Simulation summary

Task: estimate the DFT (PBE) result for Ga2PSb (11-20) (R3m) (film thickness 6.2 Å).
Answer: ionisation energy 4.91 eV

Task: estimate the rSCAN result for the (11-20) surface of BeZnO2 (P3m1) (8.9 Å film).
Answer: ionisation energy 6.27 eV